First-principles data

* cyclo[CH2CH2CH2CHCH] adsorbed on Mo/N-terminated β-Mo2N(001): rev-vdW-DF2 (remark: this method missed its lab check on binding energies) harmonic free energy of adsorption at 10 Pa and 200 °C -0.32 eV, harmonic free energy of adsorption at 10 Pa and 300 °C -0.03 eV, harmonic free energy of adsorption at 10 Pa and 400 °C 0.26 eV
* Al(CH3CH(CH2)CH3)Cl2 adsorbed on Al-terminated D023-ZrAl3(110): r2SCAN+rVV10//rev-vdW-DF2 (remark: the same calculation in rev-vdW-DF2 missed its lab check on binding energies) harmonic free energy of adsorption at 10 Pa and 200 °C -0.79 eV, harmonic free energy of adsorption at 10 Pa and 300 °C -0.51 eV, harmonic free energy of adsorption at 10 Pa and 400 °C -0.23 eV
* CF2O* on Ir(100): r2SCAN+rVV10//rev-vdW-DF2 (remark: the same calculation in rev-vdW-DF2 missed its lab check on binding energies) harmonic free energy of adsorption at 10 Pa and 200 °C 0.36 eV, harmonic free energy of adsorption at 10 Pa and 300 °C 0.62 eV, harmonic free energy of adsorption at 10 Pa and 400 °C 0.88 eV
* O3* on Rh(100): r2SCAN+rVV10//rev-vdW-DF2 (remark: the same calculation in rev-vdW-DF2 missed its lab check on binding energies; a stray imaginary mode, so a lower structure may lie near; some starts fell apart, so it may be short-lived) harmonic free energy of adsorption at 10 Pa and 200 °C -2.42 eV, harmonic free energy of adsorption at 10 Pa and 300 °C -2.18 eV, harmonic free energy of adsorption at 10 Pa and 400 °C -1.94 eV
* AlH(CH3)Cl adsorbed on the Al/Cu-terminated (001) surface of η2-CuAl, indexed with b < c < a: optB88-vdW//rev-vdW-DF2 (remark: the same calculation in rev-vdW-DF2 missed its lab check on binding energies) harmonic free energy of adsorption at 10 Pa and 200 °C -0.73 eV, harmonic free energy of adsorption at 10 Pa and 300 °C -0.46 eV, harmonic free energy of adsorption at 10 Pa and 400 °C -0.20 eV
* HCN adsorbed on Al/Ru-terminated RuAl(110): optB88-vdW//rev-vdW-DF2 (remark: the same calculation in rev-vdW-DF2 missed its lab check on binding energies) harmonic free energy of adsorption at 10 Pa and 200 °C -0.89 eV, harmonic free energy of adsorption at 10 Pa and 300 °C -0.63 eV, harmonic free energy of adsorption at 10 Pa and 400 °C -0.38 eV
* Al(CH3CH(CH2)CH3)2(EtCp) adsorbed on Al-terminated Ni2Al3(10-11): r2SCAN+rVV10//rev-vdW-DF2 (remark: the same calculation in rev-vdW-DF2 missed its lab check on binding energies; an adsorbate's ring lies on the surface, and has nearly left its metal) harmonic free energy of adsorption at 10 Pa and 200 °C -0.73 eV, harmonic free energy of adsorption at 10 Pa and 300 °C -0.40 eV, harmonic free energy of adsorption at 10 Pa and 400 °C -0.07 eV
* Al(C2H5)2Cl adsorbed on Al/Cu-terminated θ-CuAl2(101): optB88-vdW//rev-vdW-DF2 (remark: the same calculation in rev-vdW-DF2 missed its lab check on binding energies) harmonic free energy of adsorption at 10 Pa and 200 °C -0.22 eV, harmonic free energy of adsorption at 10 Pa and 300 °C 0.05 eV, harmonic free energy of adsorption at 10 Pa and 400 °C 0.31 eV